Calculated properties

hexagonal Ga2Sm (space group P6/mmm, #191) was studied in r2SCAN, where its bulk modulus B equals 80 GPa. Within r2SCAN+U, rhombohedral F6FeSc (space group R-3, #148) is found to have a ratio of bulk modulus to shear modulus of 0.55, a longitudinal elastic wave velocity (vl) of 4.19 km s⁻¹, a sound velocity vT (shear mode) of 3.05 km s⁻¹, a Debye sound velocity vD of 3.30 km s⁻¹, a Debye temp. of 407 K and a minimum lattice thermal conductivity of 0.99 W/m-K. Within r2SCAN, monoclinic C2Sc2V (space group C2/c, #15) is found to have a theoretical band gap Eg of 0.00 eV. FeIn(BO3)2 (space group R-3) was studied in r2SCAN+U, where its elastic stiffness constant C11 equals 371 GPa, its elastic stiffness constant C12 equals 146 GPa, its elastic stiffness constant C13 equals 118 GPa, its elastic stiffness constant C33 equals 222 GPa, its elastic stiffness constant C44 equals 79.1 GPa and its elastic stiffness constant C14 equals 23.8 GPa.